Relaxed structures from a DFT study of gaseous VCl3(NEt2); name: trichloro(diethylamido)vanadium

They can include metastable forms and fragments. An ion may have rearranged or come apart. Learned potentials proposed many of the starting structures.

The neutral form of VCl3(NEt2) (4 C, 3 Cl, 10 H, 1 N and 1 V atoms, doublet), relaxed in ωB97X-D3(BJ):
19
pbc="F F F"
V -1.045 -0.314 1.781
Cl -1.475 -2.411 2.045
Cl -2.886 0.83 1.746
Cl 0.447 0.351 3.211
C -0.939 1.67 -1.384
C -0.042 1.285 -0.213
N -0.258 -0.1 0.214
C 0.401 -1.145 -0.573
C 1.806 -1.436 -0.054
H -0.749 2.714 -1.678
H -1.997 1.574 -1.1
H -0.754 1.032 -2.262
H 1.027 1.41 -0.459
H -0.241 1.948 0.645
H 0.431 -0.816 -1.625
H -0.219 -2.051 -0.529
H 1.765 -1.82 0.977
H 2.296 -2.192 -0.687
H 2.431 -0.53 -0.054

The cation of VCl3(NEt2) (4 C, 3 Cl, 10 H, 1 N and 1 V atoms, charge +1, singlet), relaxed in ωB97X-D3(BJ):
19
pbc="F F F"
V -1.009 -0.299 1.751
Cl -1.333 -2.308 2.096
Cl -2.791 0.792 1.738
Cl 0.312 0.49 3.174
C -0.955 1.658 -1.362
C -0.065 1.299 -0.18
N -0.241 -0.119 0.226
C 0.408 -1.161 -0.601
C 1.803 -1.481 -0.074
H -0.788 2.713 -1.623
H -2.018 1.531 -1.109
H -0.725 1.049 -2.248
H 1.009 1.421 -0.397
H -0.286 1.944 0.685
H 0.444 -0.768 -1.628
H -0.239 -2.048 -0.6
H 1.756 -1.925 0.932
H 2.282 -2.207 -0.747
H 2.437 -0.583 -0.034

The anion of VCl3(NEt2) (4 C, 3 Cl, 10 H, 1 N and 1 V atoms, charge -1, triplet), relaxed in ωB97X-D3(BJ):
19
pbc="F F F"
V -2.036 -0.204 0.691
Cl -3.005 -2.035 -0.268
Cl -3.118 1.75 0.245
Cl -1.947 -0.491 2.961
C 0.574 -1.454 -1.782
C -0.035 -0.147 -1.27
N -0.261 -0.152 0.166
C 0.887 0.159 0.996
C 1.121 1.664 1.16
H -0.106 -2.289 -1.554
H 1.544 -1.657 -1.298
H 0.739 -1.418 -2.873
H 0.598 0.715 -1.565
H -1.003 0.013 -1.779
H 0.729 -0.291 1.988
H 1.796 -0.314 0.574
H 1.261 2.158 0.184
H 2.014 1.865 1.778
H 0.248 2.126 1.647

The cation of VCl2(NEt2) (4 C, 2 Cl, 10 H, 1 N and 1 V atoms, charge +1, doublet), relaxed in ωB97X-D3(BJ):
18
pbc="F F F"
V -1.042 0.302 -1.115
Cl -1.298 -1.436 -2.284
Cl -2.68 1.297 -0.231
C 0.874 1.581 -1.534
C 1.295 0.838 -0.257
N 0.167 -0.007 0.114
C 0.233 -0.852 1.3
C -1.047 -1.643 1.51
H 1.657 2.254 -1.909
H 0.695 0.893 -2.396
H 0.005 2.264 -1.372
H 1.518 1.554 0.55
H 2.189 0.222 -0.444
H 0.443 -0.194 2.162
H 1.103 -1.521 1.178
H -0.952 -2.263 2.412
H -1.246 -2.316 0.662
H -1.911 -0.977 1.654

The anion of VCl2(NEt2) (4 C, 2 Cl, 10 H, 1 N and 1 V atoms, charge -1, quartet), relaxed in ωB97X-D3(BJ):
18
pbc="F F F"
V -1.585 0.431 -0.789
Cl -2.036 -0.456 -2.908
Cl -3.063 1.817 0.383
C 1.28 1.239 -1.711
C 1.386 0.377 -0.457
N 0.093 -0.023 0.046
C 0.216 -0.81 1.25
C -1.137 -1.273 1.782
H 2.279 1.533 -2.076
H 0.76 0.698 -2.517
H 0.708 2.159 -1.501
H 1.953 0.939 0.321
H 2.012 -0.517 -0.688
H 0.736 -0.232 2.049
H 0.858 -1.704 1.07
H -1.018 -1.873 2.701
H -1.657 -1.894 1.033
H -1.785 -0.412 2.012
